Simulation summary

PET-OMat-S (machine-learned potential) predicts that Mg3ZnCd (space group Imm2) has a formation energy of -0.04 eV atom⁻¹. PBEsol gives Au3SbSe4 (space group P-43m) a softest optical mode frequency at q = 0 (negative if unstable) of -43.13 cm⁻¹. PBEsol+D3(BJ) predicts that Al₃PAs₂ (space group I4̄m2) has a hole conductivity effective mass (directional harmonic mean) of 0.276 m0, a VRH shear modulus G of 41.39 GPa, an aggregate Young's modulus Y (VRH) of 106.2 GPa, an elastic constant C11 of 145.8 GPa and an elastic constant C12 of 36.16 GPa. PBEsol gives Zr₂RuSi₂ (space group Immm) a softest optical mode frequency at q = 0 (negative if unstable) of 148.6 cm⁻¹, an electron-phonon mass enhancement parameter λ of 0.376 and a 300 K electron mean free path of 4.869 nm. HSEsol predicts that Pb4SSe3 (space group R3m) has a theoretical electronic band gap of 1.28 eV. PET-OMat-S (machine-learned potential) predicts that Sc₃Co₂PdAg₃Zn₃ (space group Imm2) has a VRH shear modulus G of 18.34 GPa, an aggregate Young's modulus Y (VRH) of 51.52 GPa, a highest phonon frequency at q = 0 for the cell used in the calculation of 232.4 cm⁻¹, an energy relative to the composition-weighted average of ScPdAgZn and ScCoAgZn in their F4̄3m forms of -3.918 meV per atom, a polycrystalline Poisson's ratio ν (Hill average) of 0.405 and a longitudinal acoustic velocity (polycrystalline average) of 3.911 km/s. TM gives TiMoGe4 (space group F222) an electronic DOS in a window of about ±0.2 eV centered on the Fermi energy of 0.508 states/eV per atom. PBEsol gives ErPtSb (space group F-43m) a magnetization M of 0.92 μB per atom.